B2GP-PLYP-D3(BJ)//ωB97X-D3(BJ) run on electron-induced heterolytic dissociation Te(SiH3)Cl → TeCl⁻ + SiH3⁺ in the gas phase (remark: not checked against measurements) finished: thermochemical threshold Eth(0 K) = 8.27 eV
ωB97X-D3(BJ) run on bimolecular gas-phase addition step NH3 + MoOF4 → Mo(NH2)(OH)F4 finished: Hirshfeld partial charge on the Mo atom of the first reactant = 1.13 e, internuclear distance of the reacting H–N bond in the second reactant = 1.01 Å, Mayer bond order in reactant 2 of the H–N bond involved in the reaction = 1.00
HSE06 (partly with r2SCAN force constants) + T-matrix and Boltzmann transport run on ZB InP, point defect Si_In, +1 charge state, 1 × 10²⁰ defects per cm³, excluding phonon scattering by free carriers (remark: the same calculation in r2SCAN missed its lab check on dopants that give free carriers) finished: phonon thermal conductivity at 300 K with the defect's mass mismatch but unchanged force constants = 39.4 W m-1 K-1
rev-vdW-DF2 run on ZrO2(-111) (monoclinic, clean surface), ordered monolayer of the amine C4H11N (R-NH2 → RNH2*, R = butyl), 4.51 molecules per square nanometre, with 2 in the computational cell (remark: not checked against measurements) finished: energy change per molecule on reaction of the gas with the uncoated surface (negative if energy is released) = -1.30 eV, ΔE_rxn per unit area (vs uncoated surface + gas, negative if exothermic) = -5.9 eV/nm²
PBEsol + Landauer transport run on interstitial C atom at the asymmetric 53° (12 -10 -2 3)/(-4 -6 10 13) GB in hcp Ru, 123 sites prescreened with a machine-learned potential, this one at rank 90 from the most stable, 0.77 solute atoms per square nanometre (remark: the same calculation in r2SCAN missed its lab check on pure metals' clean boundaries) finished: ΔγGB (specific resistance change from the clean GB) = 0.021 fΩ m², resistance-area product = 0.809 fΩ m², mean electron reflection probability for incidence from the (12 -10 -2 3) grain = 52.5 %, mean electron reflection probability for incidence from the (-4 -6 10 13) grain = 59.6 %, Landauer–Büttiker conductance per unit area = 0.6933 ×10¹⁵ S/m²
r2SCAN-D4//ωB97X-D3(BJ) run on gas-phase dissociation GeMe2(NH2) → GeMe(NH2) + CH3 (remark: not checked against measurements) finished: BDE(0 K) = 1.46 eV
r2SCAN ΔSCF run on amorphous InGaZnO4 of low density (5.53 g/cm³), In atom (with a share of the trapped electrons; neighbours O at 2.11, 2.25 and 2.32 Å; nearest metal Ga at 3.12 Å; 3.23 Å from the defect) at interstitial H (charge -1; as a hydroxyl; nearest metals Ga at 2.3 Å, Ga at 2.4 Å, Ga at 3.0 Å, Ga at 3.0 Å and Ga at 3.1 Å) (remark: not checked against measurements; a learned potential made the glass; metals trap two of the electrons, and in HSE06 such forms are almost never as stable as charge +1; includes a lasting rearrangement of the glass; without the cell's charged background, about 0.2 eV higher per unit of positive charge) finished: EB(In 3d) − ⟨EB(In 3d, defect-free film)⟩ = -0.40 eV
optB86b-vdW run on bilayer of MoSSe (S-Mo-Se from the bottom) on MoSSe (Se-Mo-S from the bottom) in AbA CbC stacking, registry given bottom first, anions in caps (remark: not checked against measurements) finished: VBM relative to the vacuum level above = -4.830 eV, CB edge position vs. top vacuum level = -3.861 eV
PBE0-D3(BJ)/SMD//B3LYP-D4 run on aqueous reaction of water with the Al2O3 model cluster AlF2(H2O)-OAl(OH)2(H2O) that breaks the Al–O bond, hydrolysis in pure water, 3 additional explicit water molecules (remark: this method missed its lab check; the metal has fewer neighbors than in many solids, so may react far more easily than its film; the metal may hold too few waters; ωB97M-V's barriers on metals are below measured ones; forms with a further bridge, which can be much lower, were left out) finished: maximum Gibbs energy rise from the reactants or any minimum to a later transition state at 25 °C = 47.3 kJ/mol, base-10 logarithm of the per-bond Eyring rate (s⁻¹) in neat water at 25 °C = 4.5
HSE06 on r2SCAN+rVV10 geometries run on substrate-free HfO2 film with a thickness of 4 cation layers, cut parallel to the (011) plane of the polar Pca21 crystal, polarized along c, with OH⁻ and H⁺ bound to the positive and negative surfaces respectively, each at a coverage of 1 per 37 Å² (remark: not checked against measurements; sensitive to the arrangement of H; the k-mesh can miss a band edge) finished: ionization energy (IE) of the surface toward which the polarization points = 7.81 eV, IP (P⁻ surface) = 6.52 eV, electron affinity (positive polarization face) = 2.60 eV, EA (negative polar face) = 1.31 eV, calculated energy band gap (counting any surface states) = 5.22 eV
r2SCAN+rVV10 run on pristine Mo(110), C atom (in C6H16NSi; bonded to H, N and 2 C; one of 2 alike) of reacted SiH3(NiPr2) (split into C6H16NSi (on Mo) and H (on Mo)), adsorbed at an areal density of 0.89/nm² (remark: other products may be lower) finished: d_C-H = 1.09 Å, d_C-N = 1.47 Å, carbon–carbon bond length = 1.53 Å, perpendicular height above the outermost heavy atom of the adsorbate-free substrate = 4.5 Å
transition-state theory with Eckart tunneling on ωB97M-V//ωB97X-D3(BJ) run on metathesis reaction NiCl2 + Si2H6 → NiHCl + SiH3SiH2Cl in the gas phase (remark: not checked against measurements) finished: log10 of the reaction efficiency k/k_coll at 100 °C in the high-pressure limit = -10.1, log10 of the reaction efficiency k/k_coll at 200 °C in the high-pressure limit = -8.9, log10 of the reaction efficiency k/k_coll at 300 °C in the high-pressure limit = -8.1, log10 of the reaction efficiency k/k_coll at 400 °C in the high-pressure limit = -7.5
ωB97M-V//ωB97X-D3(BJ) run on gaseous ZrCl4(OH2), name: aquatetrachlorozirconium finished: Cl 3p character of the orbital vacated on vertical ionization = 99 %, root-mean-square radius of the orbital emptied on vertical ionisation = 2.2 Å
r2SCAN+rVV10 run on (La, W) co-doped rutile TiO2 with 2 La and 1 W on Ti sites in 8 formula units, lowest-energy config. found, stress = 0, SG P1, ideal rutile axes, a ≤ b (remark: not checked against measurements; the rutile cell is partly reconstructed; undoped rutile TiO2 comes out much too soft; includes local shifts around the defects) finished: mean polar displacement Δ_Ti along a = 0.055 Å, average polar displacement of Ti along b = 0.074 Å, mean polar off-centring of titanium along the c axis = 0.239 Å, ionic polarization calculated from formal charges = 31.3 μC/cm²
DFT (LDA) run on Ca-doped polar orthorhombic ZrO2 (Pca2₁) with Ca on 3.12% of cation sites and charge-compensating vacancies on 1.56% of O sites, (001)-oriented film, ε = +2% (biaxial), one Zr31CaO63 special quasirandom structure, monodomain, x1 along the long cell axis, x3 along P referenced to fluorite (remark: not checked against measurements) finished: elastic modulus C44 = 78 GPa, elastic modulus C55 = 72 GPa, elastic modulus C66 = 100 GPa
ωB97M(2)//PBE0-D3(BJ) run on gas-phase reaction AlFI2 → AlI2 + F (remark: not checked against measurements) finished: ΔHr(T = 298 K) = 622.1 kJ/mol
RPBE at r2SCAN's lattice run on low quartz (SiO2), point defect C_O, charge 0, C1 symmetry, atom: the defect's C, with 2 Si as neighbours finished: highest local vibrational mode (LVM) frequency with only this atom allowed to move = 990 cm⁻¹
r2SCAN-D4//PBE0-D3(BJ) run on gas-phase reaction Si(NH2)(NMe2)3 → Si(NMe2)3 + NH2 (remark: not checked against measurements) finished: enthalpy of bond dissociation at 298 K = 431.3 kJ/mol
CCSD(T)//ωB97X-D3(BJ) run on the gas-phase dissociative electron attachment e⁻ + Zn(OH)2 → Zn(OH)⁻ + OH (remark: not checked against measurements) finished: thermochemical threshold Eth(0 K) = 2.78 eV
transition-state theory on r2SCAN+rVV10 run on amorphous Si3N4 with 4.3 NH2 and 4.3 NH per nm², reaction N-H* + Ru(tmm)(CO)3 → N-Ru(CO)3(tmm·H)* (Ru(tmm)(CO)3 = tricarbonyl(trimethylenemethane)ruthenium) at a full inhibitor layer of pivalic acid (bound by tBuCOOH + NH2* → C5H9O2* + NH3; 3.4 per nm²), less one molecule per cell,, 1.16 nm² cell, gas at 10 Pa (remark: not checked against measurements; from a constrained structure, not a true saddle; its edge-sharing tetrahedra may be unusually reactive; one patch of a glass that a learned potential made; the slab has a lower form; with estimated vibrations) finished: log10(A / s⁻¹) for the reaction from the adsorbed state at 250 °C = 13.2, log10 of the forward rate constant from the adsorbed state (s⁻¹) at 250 °C = -7.2
r2SCAN+rVV10//rev-vdW-DF2 run on reaction cyclo[CCHCHCHCH]* → cyclo[CCCHCHCH]* + H* on Al-terminated γ-TiAl(110) (remark: the same calculation in rev-vdW-DF2 missed its lab check; the slab's lower magnetic state isn't used) finished: Ea from the adsorbed reactant = 0.10 eV
DFT-PBEsol run on aluminum-doped tetragonal Hf0.5Zr0.5O2 (space group P42/nmc) with Al on 6.25% of its cation sites and compensating vacancies on 1.56% of its O sites, on a (111) polar-phase template at -3% epitaxial strain, in its own energetically favored orientation, one Hf15Zr15Al2O63 quasirandom configuration (remark: not checked against measurements; the tetragonal cell is distorted, and is tetragonal only on average) finished: average high-frequency dielectric constant ε∞ = 5.09
r2SCAN with spin–orbit coupling + Boltzmann transport with a constant relaxation time run on Zr2CS MAX phase in P6_3/mmc, #194, structure optimized with r2SCAN (remark: the same calculation in r2SCAN missed its lab check on Hall coefficients for a constant mean free path; so anisotropic that a polycrystal's value can lie far from the mean) finished: low-field Hall coefficient R0 for H ∥ a at T = 295 K = -24.9 ×10⁻¹⁰ m³/C, ordinary part of the weak-field Hall coefficient at 295 K for H//c (RH < 0 if electron-like) = -8.88 ×10⁻¹⁰ m³/C, ordinary RH at 295 K (low-field limit, directional average, negative if electron-like) = -19.6 ×10⁻¹⁰ m³/C
RPBE ΔSCF on r2SCAN+rVV10 geometries run on clean RuAl(110) surface, surface Al atom (bonded to 6 Ru and Al, and to O of the adsorbate; 0.1 Å above the adsorbate-free surface's top heavy atom) beside intact adsorbed Ti(OMe)4, adsorbed at an areal density of 1.00/nm² (remark: its lab check passed, but had no case like this; its calibration, in a metal, may not carry over) finished: Al 2p3/2 binding energy (referenced to the Fermi level, calibrated to one measured line) = 72.26 eV